Simulation summary

(001) Ca2AgN surface (Cmcm), 7.3 Å film | r2SCAN+D3(BJ) | electron work function 2.57 eV
CdHg2STe2 (Imm2) | PBEsol | bulk modulus K 47 GPa
(001) KTlCl4 surface (I4_1/a), 3.8 Å film | r2SCAN | EA 4.54 eV
ZnCd3Ga2N2O4 (P1) | SevenNet-l3i5 (machine-learned potential) | formation energy from the elements -0.91 eV per atom
WInO4 (P2_1/c) | PBEsol | volume per atom 12.1 Å3/atom
cinnabar-type cadmium(II) telluride (P3_121), substitutional Mo on the Cd site, 1 in 12 | HSE06 | calculated HOMO-LUMO energy gap ΔEHL 0.373 eV | total spin moment per cell 2.004 Bohr magnetons | largest single-site spin moment (m_max) 1.890 Bohr magnetons
Co2AlSi2 (P-3m1), substitutional Be on the Si site, 8.33% Be | HSE06 | DOS within ~0.4 eV of EF 0.290 states/eV per atom
La3GeS2 (P-3m1), substitutional Bi on the Ge site, 1 in 4 | r2SCAN+SOC | DOS within ~0.4 eV of EF 0.422 states/eV per atom